DFT results

When In2Ga2AsSb3 (#38) is calculated with PBEsol, the formation enthalpy is -0.10 eV per atom.

We ran HISS on N substituting for O (site 1 of 2) in Ba2SrO3 (Fddd) (1 in 12) and found that its calculated maximum gap around the Fermi energy is 3.299 eV, its calculated occupied-unoccupied gap is 3.299 eV and its cell spin magnetic moment is 1 μ_B.

We ran HSE06 on the (10-10) surface of HfNi3Ge2 (P63/mmc) (3.5 Å film) and found that its work function Φ is 4.50 eV.

When YSc3In2N6 (#5) is calculated with r2SCAN, the length of lattice vector a is 5.671 angstrom, the b-axis length is 9.868 angstrom, the cell length c is 5.625 angstrom and the conventional-cell β is 109.6 degrees.

When the (001) surface plane of RhBiSe (#198) (t_film = 6.3 Å) is calculated with MS1 (remark: doubtful: it includes the strain energy of another functional's geometry), the surface energy is 0.74 J m⁻².

We ran HSE06 on Fe2Si (P-3m1) and found that its mean density of states in a window of roughly ±0.4 eV centred on EF is 0.426 states/eV per atom, its spin polarisation near the Fermi level is -48.37 % and its highest spin magnetic moment among all atomic sites is 3.101 μ_B.

We ran GAM on Br substituting for S (next to 2 Cr and 1 Sb) in CrSbS3 (Pnma) (1 in 24) (remark: doubtful: it includes the strain energy of another functional's geometry) and found that its substitutional energy is -0.09 eV.

We ran r2SCAN+D3(BJ)-ATM on Cu substituting for V in scheelite-type ScVO4 (I41/a) (1 in 10) and found that its cell spin magnetic moment is 4 μ_B and its highest spin magnetic moment among all atomic sites is 1.036 μ_B.

When an antimony atom occupying a tin lattice site (Sb_Sn) in Sr4SnO6 (#167) (1 of 4 replaced) is calculated with r2SCAN, the cell spin magnetic moment is 1 μ_B and the highest spin magnetic moment among all atomic sites is 0.187 μ_B.

When an antimony atom occupying a calcium lattice site (Sb_Ca) in Ca2Al2O5 (#46) (1 of 8 replaced) is calculated with DD-RSH-CAM, the calculated occupied-unoccupied gap is 3.191 eV and the cell spin magnetic moment is 1 μ_B.

When In2MnMoO6 (#146) is calculated with OFR2, the mean density of states in a window of roughly ±0.4 eV centred on EF is 0.292 states/eV per atom, the spin polarisation near the Fermi level is 96.46 % and the highest spin magnetic moment among all atomic sites is 4.313 μ_B.

When the (11-20) surface plane of RhCu2Al3 (#164) (t_film = 6.3 Å) is calculated with SOGGA (remark: doubtful: it includes the strain energy of another functional's geometry), the surface energy is 1.64 J m⁻².

When a molybdenum atom occupying a hafnium lattice site (Mo_Hf) (13-fold site) in Hf3Te2 (#139) (1 of 15 replaced) is calculated with r2SCAN+D3(BJ), the mean density of states in a window of roughly ±0.4 eV centred on EF is 0.469 states/eV per atom.

When In2AlAs3 (#20) is calculated with PET-OMAD-S (machine-learned potential), the incompressibility is 57 GPa.

When CuAl2Se3I (#8) is calculated with r2SCAN, the volume is 25.4 Å³/atom.

We ran LDA on the (001) surface plane of NiPt (#141) (t_film = 3.8 Å) and found that its surface energy is 2.60 J m⁻².

We ran r2SCAN on Zn substituting for C in CuCNS (P63mc) (1 in 8) and found that its cell spin magnetic moment is 2 μ_B and its highest spin magnetic moment among all atomic sites is 1.056 μ_B.

We ran r2SCAN on an antimony atom occupying a tin lattice site (Sb_Sn) in Ti3Sn (#221) (1 of 8 replaced) and found that its substitutional energy is -0.37 eV.

We ran r2SCAN+rVV10 on the (001) surface of AuO (C2/c) (10.2 Å film) and found that its calculated band gap is 0.00 eV.

When the neutral zinc vacancy (V_Zn) in ScZnRhO4 (#74) (supercell of 28 atoms) is calculated with SOGGA (remark: doubtful: the moment doesn't fit the electron count, so bands are partly filled on this k-mesh), the cell spin magnetic moment is 1.5 μ_B and the highest spin magnetic moment among all atomic sites is 0.297 μ_B.

When Pb5SnS6 (#12) is calculated with r2SCAN, the calculated band gap is 0.41 eV.

When a (10-11) film of Ti3In2 (roughly 8 Å in thickness, a {411} face of the cubic parent, outermost indium substituted with thallium) is calculated with PBEsol, the mean density of states in a window of roughly ±0.2 eV centred on EF is 1.289 states/eV per atom, the spin polarisation near the Fermi level is -15.69 % and the highest spin magnetic moment among all atomic sites is 0.835 μ_B.

We ran r2SCAN on TaRu2Fe (#225) and found that its net magnetic moment μ is 1.18 Bohr magnetons per atom.

We ran PBEsol on a (101) film of Au2In (about 9 Å thick, with Cu for the outermost In) and found that its average distance from each atom to its closest neighbor is 2.750 angstrom, its out-of-plane distance between the outermost atoms is 5.830 angstrom and its substituent–host nearest-neighbor distance in the film is 2.735 angstrom.